the reaction 4/3 RhAl(s) + RhCp(CO)2(g) → 2/3 Al2O3(s) + 7/3 Rh(s) + 23/4 C(s) + 5/4 CH4(g) by RPBE//rev-vdW-DF2 (remark: this method missed its lab check, putting depositions too far uphill) → E_elec(products) − E_elec(reactants) -4.88 eV, thermodynamic driving force as ΔG of reaction at 200 °C, each gas at 1 bar -4.30 eV, thermodynamic driving force as ΔG of reaction at 300 °C, each gas at 1 bar -4.18 eV, thermodynamic driving force as ΔG of reaction at 400 °C, each gas at 1 bar -4.06 eV
free-standing (101) slab of monoclinic (P21/c) HfO₂ with 8 cation layers, with 2 H2O taken up on each face per 41 Å² cell by r²SCAN+rVV10 (remark: not checked against measurements; sensitive to the arrangement of H; the k-mesh can miss a band edge) → ionization energy averaged over both surfaces 7.12 eV, electron affinity χ (two-surface average) 2.25 eV, calculated band gap (counting any surface states) 4.86 eV
α-Al₂O₃, Sb atom occupying an Al lattice site, neutral, 1e20 defects/cm³, averaged over directions by HSE06 (partly with r²SCAN force constants) + T-matrix and Boltzmann transport (remark: the same calculation in r2SCAN missed its lab check; may not be converged in the phonon mesh) → κL (300 K, boundary MFP 20 nm) 10.2 W/m·K, κL (300 K, boundary MFP 100 nm) 15.1 W/m·K, κL (300 K, boundary MFP 1000 nm) 21.1 W/m·K
rhombohedral AlLaO₃ (R3̄c, no. 167), Si atom occupying an Al lattice site by DFT (r2SCAN) → Bader charge on Si for defect charge state q = +1 3.32 e
B solute atom at the Σ3 (111) symmetric tilt grain boundary about [11̄0] in fcc Cu, most stable site, one solute atom per 0.66 nm² by DFT (r2SCAN) → distance from the B solute to the nearest Cu atom 1.94 Å, Bader charge of the B solute -0.25 e, B solute Voronoi volume 7.3 Å3
aqueous equilibrium [WO3(OH)]⁻ + C2H4O2 + H2O ⇌ [WO2(C2H3O2)(OH)2(H2O)]⁻, ligand, in any protonation state: acetate by DLPNO-CCSD(T)/CBS//B3LYP-D4 plus ωB97M-V/SMD solvation with no outer waters (remark: not checked against measurements, and ωB97M-V/SMD's mean absolute error on binding constants is 8.1 log units) → log Keq at 25 °C -2.6
gaseous IrHF, name: fluorohydridoiridium by B2GP-PLYP-D3(BJ)//ωB97X-D3(BJ) (remark: not checked against measurements; a ground state's spin is unsure) → ionisation energy (vertical) 9.57 eV, adiabatic IP 9.42 eV, adiabatic EA 2.63 eV
amorphous SiO₂ with 4.1 OH/nm², reaction O-H* + SiMe3(NEt2) → O-SiMe3* + HNEt2 (SiMe3(NEt2) = (diethylamino)trimethylsilane), 1.45 nm² cell by optB88-vdW//r²SCAN+rVV10 (remark: not checked against measurements; one patch of a glass that a learned potential made; the reference surface relaxed to a lower form; the slab has a lower form) → energy change of reaction from isolated reactants to adsorbed products -1.81 eV, ΔEr for non-interacting reactants going to non-interacting products -1.03 eV, energy of desorption of the volatile product 0.79 eV
Sb-doped polar orthorhombic ZrO₂ (Pca2₁) with Sb on 18.8% of cation sites and charge-compensating vacancies on 4.69% of O sites, stress-free, one quasi-random Zr26Sb6O61 cell by r²SCAN+rVV10 → mean Sb charge state from Bader partitioning, positive for electron loss 1.99 e, mean Zr charge state from Bader partitioning, positive for electron loss 2.68 e, mean O charge state from Bader partitioning, positive for electron loss -1.34 e
Al(CH3CH(CH2)CH3)F2 adsorbed on Al-terminated Al3Ti(110) by detailed balance with unit sticking on rev-vdW-DF2 (remark: this method missed its lab check on binding energies) → log10 of the desorption rate constant in s⁻¹ at 200 °C -2.6, log10 of the desorption rate constant in s⁻¹ at 300 °C 1.0, log10 of the desorption rate constant in s⁻¹ at 400 °C 3.5
the gas-phase dissociation SiClBr3 → SiClBr2 + Br by B2GP-PLYP-D3(BJ)//ωB97X-D3(BJ) (remark: not checked against measurements) → BDE at 0 K 3.76 eV
amorphous Al2O3 on bixbyite In2O3(001), O atom (bonded to 4 In at 2.15 to 2.22 Å; 4.2 Å from the defect's centre; 2.7 Å into the bixbyite In2O3 from the interface) at an O vacancy with added 2 F (charge 0; 0.8 Å into the amorphous Al2O3 from the interface) in a stack by HSE06 ΔSCF (remark: atoms' shifts narrowly missed their lab check; one small model of the interface; includes a wider rearrangement of the stack) → core-level O 1s binding-energy shift (relative to the mean line inside the bixbyite In2O3 without the defect) 0.27 eV